Computed values

Compound; Case; Functional; Remark; Result
bare C54-TiSi2(001); "surface Ti atom (bonded to 8 Si, and to N of the adsorbate; level with the adsorbate-free surface's top heavy atom; one of 2 alike) beside intact adsorbed benzotriazole, coverage 0.64 per nm²"; RPBE ΔSCF on r2SCAN+rVV10 geometries; "its lab check passed, but had no case like this; the thin slab distorts; the surface is metastable, as it has a lower form; its calibration, in a metal, may not carry over"; titanium 2p3/2 electron binding energy below the Fermi level after calibration against a single experimental peak 453.95 eV
bare anatase-phase TiO2 (101) substrate; "surface Ti atom (bonded to 5 O, and to N of the adsorbate; 0.5 Å below the adsorbate-free surface's top heavy atom) beside the adsorbed product of the step Hf(NMe2)4 → Hf(NMe2)3* + NMe2*, adsorbed at an areal density of 0.86/nm²"; PBEsol ΔSCF on r2SCAN+rVV10 geometries; "its lab check passed, but had no case like this; its calibration, in a metal, may not carry over; the product may have lower forms; less sure, as electrons probably drifted into a level that the hole pulls down; less sure for a transition metal in a compound"; binding energy E_b of the titanium 2p3/2 level with respect to the vacuum level of the surface without adsorbates (calibrated to one measured line) 462.39 eV
pristine TiN(100); "surface Ti atom (bonded to 5 N, and to 2 C of the adsorbate; 0.4 Å above the adsorbate-free surface's top heavy atom) beside intact adsorbed 3-hexyne, adsorbed at an areal density of 0.86/nm²"; r2SCAN ΔSCF on r2SCAN+rVV10 geometries; "its lab check passed, but had no case like this; its calibration, in a metal, may not carry over; a bond of the surface opens"; titanium 2p3/2 electron binding energy below the Fermi level after calibration against a single experimental peak 454.79 eV
TiN(001)/a-HfO2/TiN(001) MIM structure with 5.2 added oxygen atoms per nm²; "added Ti atom (bonded to 6 O at 1.80 to 2.42 Å; 2.6 Å into the amorphous HfO2 from the electrode's outer plane) at Ti on Hf's site (2.6 Å into the amorphous HfO2 from the electrode's outer plane) in a stack"; PBEsol ΔSCF on r2SCAN geometries; "atoms' shifts narrowly missed their lab check; one small model of the interface; the stack has a lower, rebuilt form; a final state screened by an electron from the metal, up to 1 eV under the poorly screened one"; "Ti 2p3/2 CEBE (zero at E_F, scale calibrated to one measured line) 457.34 eV; Ti 2p core-level shift relative to the mean binding energy inside the defect-free electrode 1.83 eV; Ti 2p ΔBE (initial-state part, ref. mean BE inside the electrode without the defect) 1.49 eV; core-hole relaxation part of the Ti 2p chemical shift with respect to the average line inside the electrode in the pristine structure 0.34 eV"
TiN(001)/a-Al2O3/TiN(001) MIM structure with 5.2 added oxygen atoms per nm²; "Ti atom (bonded to 4 N at 2.02 to 2.15 Å and 2 O at 2.03 to 2.22 Å; 2.2 Å from the defect's centre; in the electrode's outer plane) at an N vacancy (in the electrode's outer plane) in a stack"; r2SCAN ΔSCF; "atoms' shifts narrowly missed their lab check; one small model of the interface; the stack has a lower, rebuilt form; includes a wider rearrangement of the stack; atoms move off their sites"; "Ti 2p3/2 CEBE (zero at E_F, scale calibrated to one measured line) 455.83 eV; Ti 2p core-level shift relative to the mean binding energy inside the defect-free electrode 0.80 eV"